Computed values

Re (P63/mmc), Bi solute; DFT (r2SCAN) (remark: this method missed its lab check on differences between solutes); equilibrium activation energy of diffusion by vacancies, from its most stable site 4.48 eV